| compound | system | method | remark | energy relative to 0.875 rutile TiO2 + 0.063 corundum Al2O3 [meV per formula unit] |
|---|---|---|---|---|
| rutile TiO2 with 2 Al_Ti and 1 V_O per 16-f.u. cell | lowest arrangement found, stress-free | DFT-LDA | not checked against measurements | 97.1 |